Within r2SCAN, MnRhPdIn (P2₁/m) is found to have a maximum atomic magnetic moment μ_max of 4.13 μB, a saturation magnetic polarisation Js of 0.00 T, a spin polarization ratio at the Fermi energy (absolute value) of 0.00 % and an energy of the lowest non-ferromagnetic order relative to the ferromagnetic state of -24 meV per magnetic atom.
Within r²SCAN+rVV10, niobium oxide tribromide (P4̄2₁m) is found to have a D_calc of 4.45 g cm⁻³, a decomposition energy (negative if stable) of -14 meV atom⁻¹ and a cohesive energy (E_coh) of 4.38 eV per atom.
BaAl₄ (I4/mmm) was studied in r2SCAN, where its root-mean-square Fermi speed ⟨v_F²⟩^(1/2) equals 7.46 10⁵ m/s, its plasma frequency along the a axis equals 4.43 eV, its intraband plasma frequency for b-axis polarisation equals 4.43 eV and its intraband plasma frequency for c-axis polarisation equals 2.25 eV.
Within r2SCAN, the (11-1) surface of Fe2GeAs (P21/c) is found to have a work function Φ of 4.8 eV.
Within r²SCAN+U, WTeO6 (P2/c) is found to have a bulk elastic modulus of 84 GPa.
Li₈Ca (I4/mmm) was studied in r2SCAN, where its mean atomic volume equals 24 A^3/atom.
La11YRu36Si23C (Amm2) was studied in r2SCAN, where its E_f equals -0.7 eV per atom.
Sr₄Pd (Cmmm) was studied in r²SCAN+rVV10, where its mean surface energy of the equilibrium morphology equals 0.46 J m-2, its Wulff area fraction of the main facet family equals 42 %, its flatness of the Wulff polyhedron equals 1.33, its elongation of the Wulff shape equals 1.21, its Wulff crystal sphericity equals 0.91 and its formation energy at a particle size of 5 nm equals -0.096 eV per atom.
Within HSE06, Na₆Ca(SO₄)₄ (P2₁/c) is found to have a computed energy gap of 7.3 eV.
Within HSE06, Li₈Zn₄GaGe₂VS₁₆ (P4̄2m) is found to have a computed energy gap of 2.7 eV.
CaZnS₂ (P6₃mc) was studied in r2SCAN, where its shear elastic modulus equals 25 GPa and its elastic modulus equals 66 GPa.
CuAlSi₂P₄ (I4̄) was studied in DD-RSH-CAM with spin-orbit coupling, where its computed difference between the lowest direct and fundamental band gaps (E_dir − Eg) in DD-RSH-CAM equals 0.00 eV.
Ca₄GeSe₅ (P2₁/m) was studied in r2SCAN, where its computed Eg^dir equals 1.13 eV.
Ac4Bi2O (I4/mmm) was studied in r2SCAN, where its D_calc equals 9.36 g cm⁻³, its decomposition energy (negative if stable) equals 185 meV atom⁻¹, its cohesive energy (E_coh) equals 4.50 eV per atom and its density of states at the Fermi level equals 0.47 per eV per atom.
Within optB86b-vdW, Ga₃Te₂S (C2/m) is found to have a mean atomic volume of 28 A^3/atom.
Tl2OsO5 (Pnma) was studied in r2SCAN, where its mean atomic volume equals 17 A^3/atom.